crystal, system, method, remark, activation barrier from the adsorbed reactant [eV]
elementary step (CH₃)₂NNH₂* ⟶ CH₃N(CH₂)NH₂* + H* on a Ru(0001) surface precovered with hexafluoroacetylacetonate at 1.3 nm⁻², "1.59 nm² cell, hfac: hexafluoroacetylacetonate", r2SCAN+rVV10//rev-vdW-DF2, the same calculation in rev-vdW-DF2 missed its lab check on clean surfaces' barriers, 0.58